Formula	System	Theory	Remark	Maximum total ionisation cross section by electron impact [Å²]
gaseous Al(NMe2)3	name: tris(dimethylamido)aluminium	binary-encounter-Bethe (BEB) theory on G0W0 levels//ωB97X-D3(BJ)	this method missed its lab check	29.3